DFT results

DFT (r2SCAN) predicts that S substituting for Al at the (211) twin boundary in θ-CuAl2 (1.36 solute atoms per nm²) (remark: not checked against measurements; may include another fault beside the boundary) has a lowest segregation energy relative to the same kind of site in bulk CuAl$_{2}$ (negative if bound) of -0.37 eV.